First-principles data

ordered Ge₀.₁Si₀.₉ (R3m) | MACE-MPA-0 (machine-learned potential) | lowest optical phonon frequency at Γ (imaginary shown as negative) 69.16 cm-1
C₄Hf₆SiV (P6̄m2), constrained to the Ti₆VSiC₄ lattice | rSCAN | D(E) averaged from about 0.4 eV below to about 0.4 eV above EF 0.379 states/eV per atom | spin polarization near the Fermi level 18.11 % | maximum local spin moment 1.257 μ_B
K₂Mn₄O₇ (P3̄1m) | r²SCAN | magnetic moment per atom 1.23 Bohr magnetons per atom
LiSbTi2S6 (R3), +1.5% uniaxial strain along [0001], other dimensions held | PBE | average electron effective mass 1.10 mₑ
I (Fmmm) | PBE+D3(BJ) | theoretical density 5.182 g/cm³ | average nearest-neighbour interatomic distance 3.195 Å | cell length a 4.508 Å | b-axis length 4.529 Å | c-axis length 15.94 Å | average of the 3 shortest interatomic distances from the I site 3.195 Å; vs measured: I (Cmce): density 4.9 g/cm³ (298 K, rounded value)
MgNiFe4O8 (R3m), -2.4% biaxial strain in the (0001) plane, other dimensions held | r²SCAN (remark: not the ground state; doubtful) | total energy per atom referenced to zero strain 18.33 meV per atom
NbS₄Ti (Cmmm) | PBEsol | DOS(EF) 0.485 states/eV per atom
Rh5PtB6 (R32), -1% biaxial strain in the (0001) plane | PBE | calculated band gap 0.00 eV
Bi₂O₆Sr (P3̄1m), -3% [0001] uniaxial strain | PBEsol | lowest optical phonon frequency at Γ (imaginary shown as negative) 78.93 cm-1 | mean high-frequency relative permittivity 4.590 | polarization-averaged long-wavelength refractive index 2.142
W3TiSi5 (Cm) | SevenNet-l3i5 (machine-learned potential) (remark: without LO-TO splitting) | highest-frequency Γ mode without LO–TO splitting 441 cm-1
ordered Hf₀.₇₅Zr₀.₂₅O₂ (P4̄m2), +2% (100) biaxial strain, out-of-plane dimension fixed | r²SCAN | average of the two in-plane principal stresses (tension taken as positive) 7.409 GPa
O₆Pb₂SnTi (Pmm2), biaxial ε∥ = -1.5%, (001) plane | LDA (remark: doubtful) | average electron effective mass 0.72 mₑ
P₂ScTa (P6̄m2), P6̄m2 configuration, 5% heteroatomic pairs | PET-MAD-S 1.6 (machine-learned potential) | elastic stiffness constant C44 107.0 GPa | highest Γ-point phonon frequency of the simulation cell 424.2 cm-1 | energy measured from that of the P6̄m2 ordering with an unlike-pair fraction of 30% 39.68 meV per atom
AsCa₂H₃O₆ (P6̄2m) | SevenNet-0 (machine-learned potential) (remark: doubtful: the cell is unstable against strain in DFT) | elastic stiffness constant C11 103.5 GPa | elastic stiffness constant C12 59.18 GPa | elastic stiffness constant C13 26.21 GPa | elastic stiffness constant C33 95.99 GPa | elastic stiffness constant C44 -18.23 GPa
N₃TiVZr (P3̄m1), P3̄m1 configuration, 33% heteroatomic pairs | rev-vdW-DF2 | D(E) averaged from about 0.4 eV below to about 0.4 eV above EF 0.553 states/eV per atom
ordered KCl₀.₅I₀.₅ (R3̄m) | HSE06@PBE | calculated band gap 4.96 eV